Calculated properties

## magnesium monoxide [Fm-3m, cubic], Pd_Mg center, uncharged, 2 unpaired e⁻
DFT-r2SCAN results
Pd–O distance to the 6 nearest O neighbors: 2.20 Å
radial force constant kr between Pd and each of its 6 nearest O neighbours: 5.7 eV/Å²

## beta-gallium sesquioxide [C2/m, monoclinic], Pd_Ga center, octahedrally coordinated Ga site, q = +1
DFT-r2SCAN results
Pd–O distance to the 3 nearest O neighbors: 1.99 Å
radial force constant kr between Pd and each of its 3 nearest O neighbours: 11.3 eV/Å²
4th shortest Pd–O interatomic distance: 1.99 Å
k_stretch(Pd–O) for the 4th nearest O: 11.0 eV/Å²
Pd–O distance (5th to 6th nearest O atoms): 2.03 Å
radial spring constant between palladium and the 5th to 6th closest oxygen atoms: 8.8 eV/Å²